Computed values

Q: What does r²SCAN give for the Si-Cd pair (Si(In)–Cd(In)) in InP (indium monophosphide) (charge 0, Cs symmetry) (remark: further local modes may be missing)?
A: The average Si–P bond length (4 bonds of the defect Si, 64-site supercell, single k-point) is 2.311 Å and the net spin magnetic moment is 0 μ_B.